First-principles data

compound, case, functional, remark, Fermi-referenced Rh 3d5/2 XPS binding energy calibrated to a single measured peak [eV], binding energy offset of the rhodium 3d5/2 photoemission peak from the substrate's own peak [eV]
clean Rh(111), "surface Rh atom (bonded to 9 Rh, and to C and S of the adsorbate; 0.2 Å above the adsorbate-free surface's top heavy atom) beside reacted thiophene (rearranged), areal coverage of 1.01 per square nanometer", RPBE ΔSCF on r2SCAN+rVV10 geometries, "its lab check passed, but had no case like this; other products may be lower", 307.40, 0.18